RaLa3Ni2O8 (Amm2); r2SCAN+U; electrons per atom (filled shells, La 5d) 1.2; band centre from the valence band top (filled shells, La 5d) -2.81 eV; electrons per atom (filled shells, La 4f) 0.2; band centre from the valence band top (filled shells, La 4f) -2.00 eV; electrons per atom (filled shells, Ni 3d) 8.1; band centre from the valence band top (filled shells, Ni 3d) -3.48 eV
In1 Y6 Zn2 (#71); r2SCAN; electrons per atom (filled shells, In 5p) 2.8; band centre from the Fermi level (filled shells, In 5p) -1.67 eV
Ba2CaBiO6 (R-3); r2SCAN; electrons per atom (filled shells, Ba 5p) 5.9; band centre from the Fermi level (filled shells, Ba 5p) -10.44 eV; electrons per atom (filled shells, Bi 6s) 0.9; band centre from the Fermi level (filled shells, Bi 6s) -7.91 eV; electrons per atom (filled shells, Bi 6p) 1.1; band centre from the Fermi level (filled shells, Bi 6p) -3.32 eV
Sr3RhCmO6 (#167); r2SCAN; electrons per atom (filled shells, O 2p) 5.1; band centre from the valence band top (filled shells, O 2p) -3.15 eV